RPBE//r2SCAN+rVV10 predicts that the removal of one surface atom as NiO(g) on NiSi(010) (Pnma, b < a and b < c) with 7.1 O atoms per nm² adsorbed on the clean surface (1.13 nm² slab cell) (remark: not checked against measurements; a rebuilt layer, which a real surface needn't reach; an upper bound; the starting surface has a lower form) has an energy of removal at the most favourable site found, using surface ligands where any are needed of 7.15 eV.
HSE06//r2SCAN+rVV10 gives the removal of one surface atom as Si(g) on 0.8 O atoms nm⁻² on initially bare Si0.5Ge0.5(100) with p(2×2) buckled dimers (1.23 nm² slab cell) (remark: not checked against measurements; a rebuilt layer, which a real surface needn't reach; an upper bound; one random arrangement of the alloy) an energy of removal at the most favourable site found, using surface ligands where any are needed of 5.15 eV.